Calculated properties

HSE06 ΔSCF on r²SCAN+rVV10 geometries predicts that a surface Ga atom (bonded to 3 N, and to Pt of the adsorbate; level with the adsorbate-free surface's top heavy atom) beside reacted Pt(MeCp)Me3 (split into C8H13Pt (on Ga and N) and CH3 (on Ga)) on clean GaN(10-10) surface (coverage 1.01 × 10¹⁴ cm⁻²) (remark: its lab check passed, but had no case like this; other products may be lower) has a Ga 2p3/2 binding energy shift relative to the substrate peak of 0.02 eV.